Task: estimate the ωB97M-V//PBE0-D3(BJ) result for the gas-phase reaction SbH2(SH) → SbH + H2S (remark: not checked against measurements).
Answer: enthalpy change of the reaction at 298 K 126.1 kJ mol⁻¹, ΔGr at 298 K and 1 bar 89 kJ mol⁻¹, ΔGr at 500 K and 1 bar 63 kJ mol⁻¹ and ΔGr at 700 K and 1 bar 38 kJ mol⁻¹

Task: estimate the PBE0-D3(BJ) result for the gas-phase reaction Bi(OiPr)3 → Bi(OH)(OiPr)2 + propene (remark: not checked against measurements).
Answer: enthalpy change of the reaction at 298 K 69.5 kJ mol⁻¹ and molar reaction entropy Δ_rS_m at 298 K and 1 bar 204 J/(mol K)

Q: What does PW6B95-D3(BJ)//ωB97X-D3(BJ) give for the gas-phase abstraction SiH(CH3)3 + H → Si(CH3)3 + H2?
A: The ΔH of reaction at 298 K is -42.1 kJ mol⁻¹.

Task: estimate the PW6B95-D3(BJ)//ωB97X-D3(BJ) result for the gas-phase reaction MoOF4 + Si(NH2)4 → Mo(OSi(NH2)3)(NH2)F4 (second reactant: a molecular model of an amino group; surface modeled: silicon nitride) (remark: not checked against measurements).
Answer: ΔH of reaction at 298 K -42.2 kJ mol⁻¹

Q: What does r²SCAN-D4//ωB97X-D3(BJ) give for the exchange reaction InCl3(g) + AlH3(g) → InHCl2(g) + AlH2Cl(g) (remark: not checked against measurements)?
A: The ΔH of reaction at 298 K is -78.8 kJ mol⁻¹.

Task: estimate the r²SCAN-D4//PBE0-D3(BJ) result for the gas-phase reaction VI4 + H2O → VI3(OH) + HI (remark: not checked against measurements).
Answer: enthalpy change of the reaction at 298 K 11.2 kJ mol⁻¹

Q: What does r²SCAN-D4//ωB97X-D3(BJ) give for the exchange reaction IrF6(g) + SiH(CH3)3(g) → IrHF5(g) + SiF(CH3)3(g) (remark: not checked against measurements; strong spin-orbit coupling is left out)?
A: The ΔH of reaction at 298 K is -149.8 kJ mol⁻¹.

Q: What does PBE0-D3(BJ) give for the gas-phase reaction Ir(C2H4)2Cp → Ir(C2H4)2 + Cp (remark: not checked against measurements)?
A: The molar reaction enthalpy at 298 K is 353.3 kJ mol⁻¹ and the ΔrS at 298 K, 1 bar is 196 J/(mol K).

Task: estimate the CCSD(T)//ωB97X-D3(BJ) result for the gas-phase formation of CH3B(CH3)SiH3 and CH4 from B(CH3)3 and SiH4 by silylation (remark: not checked against measurements).
Answer: ΔH of reaction at 298 K 26.4 kJ mol⁻¹

Task: estimate the ωB97M(2)//PBE0-D3(BJ) result for the gas-phase reaction Ti(CH3)2Cp2 → Ti(CH2)Cp2 + CH4 (remark: not checked against measurements).
Answer: molar reaction enthalpy at 298 K 76.2 kJ mol⁻¹

Q: What does ωB97M-V//PBE0-D3(BJ) give for the gas-phase reaction GaCl2(NEt2) → GaCl2(NHEt) + C2H4 (remark: not checked against measurements)?
A: The enthalpy change of the reaction at 298 K is 75.6 kJ mol⁻¹, the ΔGr at 298 K and 1 bar is 24 kJ mol⁻¹, the ΔGr at 500 K and 1 bar is -12 kJ mol⁻¹ and the ΔGr at 700 K and 1 bar is -48 kJ mol⁻¹.

Task: estimate the ωB97M-V//PBE0-D3(BJ) result for the gas-phase reaction Al(CH3CH(CH2)CH3)Br2 → AlBr2 + CH3CH(CH2)CH3 (remark: not checked against measurements).
Answer: molar reaction enthalpy at 298 K 335.3 kJ mol⁻¹

Q: What does r²SCAN-D4//ωB97X-D3(BJ) give for the gas-phase oxidative addition Ir(Me-amd)(CO) + NH3 → IrH(Me-amd)(NH2)(CO) (Me-amd: N,N'-dimethylacetamidinate) (remark: the same calculation in ωB97M-V missed its lab check on transition metals' reaction enthalpies)?
A: The ΔH of reaction at 298 K is -141.3 kJ mol⁻¹.

Q: What does r²SCAN-D4//PBE0-D3(BJ) give for the gas-phase reaction Te(NEtMe)2 + H2O → Te(NEtMe)(OH) + HNEtMe (remark: not checked against measurements)?
A: The enthalpy change of the reaction at 298 K is -1.3 kJ mol⁻¹.

Task: estimate the ωB97M-V//PBE0-D3(BJ) result for the gas-phase reaction Sn(NiPr2)4 → Sn(NHiPr)(NiPr2)3 + propene (remark: not checked against measurements).
Answer: enthalpy change of the reaction at 298 K 28.2 kJ mol⁻¹, ΔGr at 298 K and 1 bar -35 kJ mol⁻¹, ΔGr at 500 K and 1 bar -78 kJ mol⁻¹ and ΔGr at 700 K and 1 bar -120 kJ mol⁻¹

Task: estimate the PBE0-D3(BJ) result for the gas-phase reaction Mo(N(CH3)2)4 → Mo(N(CH3)2)3 + N(CH3)2 (remark: not checked against measurements).
Answer: molar reaction enthalpy at 298 K 272.7 kJ mol⁻¹ and ΔrS at 298 K, 1 bar 219 J/(mol K)

Task: estimate the PBE0-D3(BJ)//ωB97X-D3(BJ) result for the gas-phase protolysis Cu(Me-amd) + HI → CuI + HMe-amd (HMe-amd: N,N'-dimethylacetamidine, Me-amd: N,N'-dimethylacetamidinate) (remark: the same calculation in ωB97M-V missed its lab check on transition metals' reaction enthalpies).
Answer: ΔH of reaction at 298 K -122.9 kJ mol⁻¹

Task: estimate the ωB97M-V//PBE0-D3(BJ) result for the gas-phase reaction Zr(NMe2)3(NiPr2) → Zr(NHiPr)(NMe2)3 + propene (remark: not checked against measurements).
Answer: enthalpy change of the reaction at 298 K 73.8 kJ mol⁻¹, ΔGr at 298 K and 1 bar 15 kJ mol⁻¹, ΔGr at 500 K and 1 bar -26 kJ mol⁻¹ and ΔGr at 700 K and 1 bar -66 kJ mol⁻¹

Q: What does PBE0-D3(BJ) give for the gas-phase reaction RuCl4 → RuCl3 + Cl (remark: not checked against measurements; a ground state's spin is unsure)?
A: The molar reaction enthalpy at 298 K is 237.4 kJ mol⁻¹ and the ΔrS at 298 K, 1 bar is 156 J/(mol K).

Task: estimate the rev-vdW-DF2//PBE0-D3(BJ) result for the gas-phase reaction Al(C2H5)F2 → AlHF2 + C2H4 (remark: the same calculation in ωB97M-V missed its lab check).
Answer: molar reaction enthalpy at 298 K 118.4 kJ mol⁻¹

Q: What does PW6B95-D3(BJ)//ωB97X-D3(BJ) give for the abstraction reaction Al(CH3)2Cl + H → Al(CH2)(CH3)Cl + H2 in the gas phase?
A: The ΔH of reaction at 298 K is -18.7 kJ mol⁻¹.

Task: estimate the r²SCAN-D4//PBE0-D3(BJ) result for the gas-phase reaction Cu(acac)2 → Cu(acac)(CH3) + CH3C(O)CHCO (acac: acetylacetonate) (remark: not checked against measurements).
Answer: molar reaction enthalpy at 298 K 259.1 kJ mol⁻¹

Q: What does CCSD(T)//PBE0-D3(BJ) give for the gas-phase reaction SiMe3(NiPr2) → SiHMe3 + iPrN=CMe2 (remark: not checked against measurements)?
A: The enthalpy change of the reaction at 298 K is 112.7 kJ mol⁻¹.

Task: estimate the rev-vdW-DF2//PBE0-D3(BJ) result for the gas-phase reaction Ta(CH3O)5 → Ta(CH3O)3(HCHO) + CH3OH (remark: not checked against measurements).
Answer: molar reaction enthalpy at 298 K 180.5 kJ mol⁻¹